formula; space group; theory; result
Au2SnAs; R-3m, rhombohedral; DFT-r2SCAN; "field gradient Vzz (Sn) -0.34 ×10²¹ V/m²; field gradient's asymmetry (Sn) 0.00; field gradient Vzz (As) -0.01 ×10²¹ V/m²"
rock-salt sodium hydride; -; DFT-HSE06; calculated band gap 4.85 eV